tetragonal Pd₄NiO₅ in P4₂/m, tetragonal, gap: HSE06, wavelength: 450, period: 100, width: 30, height: 150 / r2SCAN+U with the gap of HSE06, with independent particles / film refractive index at 450 nm: 3.77 / extinction coefficient k of the film at 450 nm: 1.19